First-principles data

LC-ωPBE-D3(BJ)/SMD//B3LYP-D4 gives the aqueous cleavage of the Si-C bond of Si(OH)3-CH=CH2 (a cluster model of a low-k film, as made or after a plasma) by acid hydrolysis with H3O⁺ (microsolvated by 3 additional H2O, c(etchant) = 1 mol/L, direct path without an adduct) (remark: this method missed its lab check; probably too high, as the hydronium must stay beside the bond) a Gibbs energy of activation at 25 °C taken as the largest increase from the reactants or any preceding minimum of 142.9 kJ mol⁻¹ and a log10 of the Eyring rate constant per bond (s⁻¹) at 25 °C and 1 M etchant of -12.2. PBE0-D3(BJ)/SMD//B3LYP-D4 predicts that the aqueous cleavage of the Si-Si bond of SiH2(OH)-Si(SiH3)(GeH3)2 (a cluster model of SiGe) by HF (3 further explicit waters, etchant at 1 mol/L, associative path) (remark: this method missed its lab check) has a Gibbs energy of activation at 25 °C taken as the largest increase from the reactants or any preceding minimum of 66.6 kJ mol⁻¹ and a log10 of the Eyring rate constant per bond (s⁻¹) at 25 °C and 1 M etchant of 1.1. ωB97M-V/SMD//B3LYP-D4 predicts that hydrolytic Si–N scission mediated by aqueous H2SO4 in a Si(NHSiH3)2F-NHSiH3 cluster representing silicon nitride (3 extra explicit H2O, [preassociated etchant] = 1 M, associative mechanism) (remark: this method missed its lab check; ωB97M-V's Si-N barriers are far below those from measured etch rates) has a ΔG‡ at 25 °C (maximum rise in G from the reactants or any prior on- or off-path minimum) of 69.4 kJ mol⁻¹ and a log₁₀(k_TST/s⁻¹) per bond (25 °C, [preassociated etchant] = 1 M) of 0.6. r2SCAN-D4/SMD//B3LYP-D4 gives the cleavage of the Si–O bond by H3PO4 in water for the Si(OH)2F-OSiH3 cluster model of SiO2 (extra explicit waters: 3, etchant: 1 M, mechanism: associative) (remark: this method missed its lab check) a Gibbs energy of activation at 25 °C taken as the largest increase from the reactants or any preceding minimum of 61.5 kJ mol⁻¹ and a log10 of the Eyring rate constant per bond (s⁻¹) at 25 °C and 1 M etchant of 2.0. r2SCAN-D4/SMD//B3LYP-D4 gives hydrolytic cleavage of the silicon–oxygen bond of the SiO2 model compound Si(OH)F2-OSiH3 facilitated by aqueous HF (extra explicit waters: 3, etchant: 1 M, mechanism: associative) (remark: this method missed its lab check) a Gibbs energy of activation at 25 °C taken as the largest increase from the reactants or any preceding minimum of 47.9 kJ mol⁻¹ and a log10 of the Eyring rate constant per bond (s⁻¹) at 25 °C and 1 M etchant of 4.4. r2SCAN-D4/SMD//B3LYP-D4 predicts that the aqueous oxidation of the Si-Si bond of Si(GeH3)2(OH)-SiH3 (a cluster model of SiGe) by HO2⁻ (3 further explicit waters, etchant at 1 mol/L, multistep oxidation) (remark: this method missed its lab check) has a Gibbs energy of activation at 25 °C taken as the largest increase from the reactants or any preceding minimum of 41.2 kJ mol⁻¹ and a log10 of the Eyring rate constant per bond (s⁻¹) at 25 °C and 1 M etchant of 5.6. r2SCAN-D4/SMD//B3LYP-D4 gives the aqueous oxidation of the Si-H bond of Si(SiH3)3-H (a cluster model of silicon) by H2O2 with F⁻ (3 extra waters included explicitly, relative to the preassociated etchant at 1 M, multistep oxidation path) (remark: this method missed its lab check) a Gibbs energy of activation at 25 °C taken as the largest increase from the reactants or any preceding minimum of 85.1 kJ mol⁻¹ and a log₁₀(k_TST/s⁻¹) per bond (25 °C, [preassociated etchant] = 1 M) of -2.1. PBE0-D3(BJ)/SMD//B3LYP-D4 predicts that Ga–O bond cleavage in GaF2(H2O)-OGa(OH)2(H2O) (a cluster model of Ga2O3) by HF together with H3O⁺ in aqueous solution (reactants plus 3 explicit H2O, preformed etchant complex conc. 1 M, incoming group attaches to the metal first) (remark: this method missed its lab check; the metal has fewer neighbors than in many solids, so may react far more easily than its film; the metal may hold too few waters; ωB97M-V's barriers on metals are below measured ones; forms with a further bridge, which can be much lower, were left out) has a Gibbs energy of activation at 25 °C taken as the largest increase from the reactants or any preceding minimum of 35.0 kJ mol⁻¹ and a log₁₀(k_TST/s⁻¹) per bond (25 °C, [preassociated etchant] = 1 M) of 6.7. r2SCAN-D4/SMD//B3LYP-D4 predicts that OH⁻-mediated Si–N bond breaking in the Si(NH2)2F-NHSiH3 cluster model of silicon nitride in water (extra explicit waters: 3, etchant: 1 M, mechanism: associative) (remark: this method missed its lab check; ωB97M-V's Si-N barriers are far below those from measured etch rates) has a Gibbs energy of activation at 25 °C taken as the largest increase from the reactants or any preceding minimum of 47.8 kJ mol⁻¹ and a log10 of the Eyring rate constant per bond (s⁻¹) at 25 °C and 1 M etchant of 4.4. LC-ωPBE-D3(BJ)/SMD//B3LYP-D4 gives the aqueous cleavage of the Si-H bond of Si(OH)-H on an edge of a ten-atom cage cut from silicon and capped with H, as on a (100) face (a cluster model of silicon) by OH⁻ (extra explicit waters: 3, etchant: 1 M, mechanism: associative) (remark: this method missed its lab check) a Gibbs energy of activation at 25 °C taken as the largest increase from the reactants or any preceding minimum of 66.1 kJ mol⁻¹ and a log10 of the Eyring rate constant per bond (s⁻¹) at 25 °C and 1 M etchant of 1.2. PBE0-D3(BJ)/SMD//B3LYP-D4 predicts that the cleavage of the Si–H bond in the SiGe cluster model Si(GeH3)2(SiH3)-H by aqueous F⁻ (extra explicit waters: 3, etchant: 1 M, mechanism: associative) (remark: this method missed its lab check) has a Gibbs energy of activation at 25 °C taken as the largest increase from the reactants or any preceding minimum of 123.7 kJ mol⁻¹ and a log10 of the Eyring rate constant per bond (s⁻¹) at 25 °C and 1 M etchant of -8.9. LC-ωPBE-D3(BJ)/SMD//B3LYP-D4 predicts that the HF-assisted hydrolysis of the B–F bond of [B(OH)3-F]⁻ in aqueous solution (3 further explicit waters, etchant at 1 mol/L, a second alternative to the lowest path found, dissociative path) (remark: this method missed its lab check) has a Gibbs energy of activation at 25 °C taken as the largest increase from the reactants or any preceding minimum of 45.1 kJ mol⁻¹. LC-ωPBE-D3(BJ)/SMD//B3LYP-D4 gives the aqueous cleavage of the Si-Si bond of Si(OH)2F-SiH3 (a cluster model of silicon) by HF (3 further explicit waters, etchant at 1 mol/L, associative path) (remark: this method missed its lab check) a Gibbs energy of activation at 25 °C taken as the largest increase from the reactants or any preceding minimum of 101.8 kJ mol⁻¹ and a log10 of the Eyring rate constant per bond (s⁻¹) at 25 °C and 1 M etchant of -5.0. LC-ωPBE-D3(BJ)/SMD//B3LYP-D4 predicts that Y–O bond cleavage in YCl2(H2O)-OY(OH)2(H2O) (a cluster model of Y2O3) by HF together with H3O⁺ in aqueous solution (reactants plus 3 explicit H2O, preformed etchant complex conc. 1 M, incoming group attaches to the metal first) (remark: this method missed its lab check; the metal has fewer neighbors than in many solids, so may react far more easily than its film; the metal may hold too few waters; ωB97M-V's barriers on metals are below measured ones; forms with a further bridge, which can be much lower, were left out) has a Gibbs energy of activation at 25 °C taken as the largest increase from the reactants or any preceding minimum of 57.0 kJ mol⁻¹ and a log₁₀(k_TST/s⁻¹) per bond (25 °C, [preassociated etchant] = 1 M) of 2.8. LC-ωPBE-D3(BJ)/SMD//B3LYP-D4 predicts that the aqueous cleavage of the B-N bond of B(NH2)(OH)-NHB(NH2)2 (a cluster model of boron nitride) by F⁻ (3 further explicit waters, etchant at 1 mol/L, an alternative to the lowest path found, associative path) (remark: this method missed its lab check) has a Gibbs energy of activation at 25 °C taken as the largest increase from the reactants or any preceding minimum of 106.5 kJ mol⁻¹. LC-ωPBE-D3(BJ)/SMD//B3LYP-D4 gives the H3O⁺-assisted cleavage of the Si–N bond of Si(NHSiH3)(OH)2-NHSiH3 (a Si3N4 model cluster) by HF in water (3 more waters included explicitly, 1 mol dm⁻³ etchant with its components already associated, proceeds associatively, not by the lowest path found) (remark: this method missed its lab check; rough, as a constrained structure stands in for a saddle; ωB97M-V's Si-N barriers are far below those from measured etch rates) a Gibbs energy of activation at 25 °C taken as the largest increase from the reactants or any preceding minimum of 41.3 kJ mol⁻¹.